First-principles data

Q: What does DD-PBE0 on HSE06 geometries give for oxygen on a lattice site (O_C) in C in Fd-3m (charge +1, spin 1/2, about C3v symmetry)?
A: The combined contribution of all carbon atoms to the net spin magnetisation is 0.92 electrons and the combined contribution of all oxygen atoms to the net spin magnetisation is 0.08 electrons.

Q: What does DD-PBE0 give for nitrogen incorporated in place of oxygen in an amorphous Ga-Zn-O network (Ga-to-Zn ratio of 5 to 1) (at an O site originally bonded to Ga at 1.82 Å, Ga at 1.84 Å, Ga at 1.95 Å, Fermi level at the conduction band minimum, against ½N2 and ½O2) (remark: a learned potential made the glass; not checked against measurements, and a related check on crystals missed; one site in one model; may include the glass's own relaxation)?
A: The E^f (q = -1) is 2.86 eV.

Task: estimate the PBE0-D3(BJ)/SMD//B3LYP-D4 result for the aqueous cleavage of the Si-O bond of Si(OH)2-O in the ring Si(OH)2O(SiH2O)3 (a cluster model of SiO2) by H3PO4 (3 further explicit waters, etchant at 1 mol/L, associative path) (remark: this method missed its lab check; in ωB97M-V/SMD it lies below a neighboring minimum, so is no barrier from that side).
Answer: Gibbs energy ΔG of the Si–O bond-breaking transition state TS3 at 25 °C referenced to infinitely separated reactants 65.5 kJ/mol

Q: What does PBE0-D3(BJ)/SMD//B3LYP-D4 give for Si-O bond cleavage in SiH3-OH by HF2⁻ in aqueous solution (3 further explicit waters, etchant at 1 mol/L, associative path) (remark: this method missed its lab check)?
A: The relative Gibbs energy of the pre-reactive complex (25 °C, separated reactants as zero) is 15.8 kJ/mol, the Gibbs free energy of the first transition state (Si-F bond formation and 2 H transfers) relative to the separated reactants at 25 °C is 57.2 kJ/mol, the relative free energy ΔG of the adduct IM1 at 25 °C (separated reactants taken as zero) is 27.7 kJ/mol, the G(TS2, 2 H transfers) − G(separated reactants) at 25 °C is 33.2 kJ/mol, the relative Gibbs energy of the adduct INT2 (25 °C, separated reactants as zero) is 15.4 kJ/mol and the relative Gibbs energy of the post-reaction complex (25 °C, separated reactants as zero) is -4.4 kJ/mol.